| Formula | System | Method | Remark | ¹⁷O quadrupole coupling constant (C_Q) [MHz] | Quadrupolar asymmetry parameter η$_{Q}$ |
|---|---|---|---|---|---|
| amorphous In-Ga-Zn oxide (In:Ga:Zn = 2:3:1) | O atom (neighbours Ga at 1.94 Å (which has 4 O), Zn at 2.05 Å (4 O), In at 2.20 Å (6 O), In at 2.22 Å (5 O); 2.48 Å from the defect) at an O vacancy holding one H (charge -1; as H on metal; the missing O was bonded to 1 In and 2 Ga; nearest metals In at 1.8 Å, Ga at 1.8 Å, Ga at 2.4 Å, Zn at 2.8 Å and In at 2.9 Å) | HSE06 on r2SCAN geometries | such values missed their lab check; a learned potential made the glass; metals trap two of the electrons, and in HSE06 such forms are almost never as stable as charge +1 | 2.52 | 0.32 |